First-principles data

crystal  space group  case  functional  remark  step-edge binding energy E<sub>b</sub> (most favourable terrace site to most favourable step site, positive for attraction to the step) [eV]  shift in step-edge energy per unit length for terrace-to-step transfer of silver [meV/Å]  log₁₀(θ<sub>step</sub>/θ<sub>terrace</sub>) for the most favorable step and terrace sites in the dilute Boltzmann limit at 25 °C  log₁₀(θ<sub>step</sub>/θ<sub>terrace</sub>) for the most favorable step and terrace sites in the dilute Boltzmann limit at 200 °C  log₁₀(θ<sub>step</sub>/θ<sub>terrace</sub>) for the most favorable step and terrace sites in the dilute Boltzmann limit at 400 °C
cubic Cu  Fm-3m  Ag impurity on the (111) surface, unreconstructed stepped (332) slab, type-B close-packed step edge with a triangular microfacet, terraces 11.7 Å across, 7.6 Å of step per Ag atom  DFT (PBEsol)  not checked against measurements  0.16  -21  2.7  1.7  1.2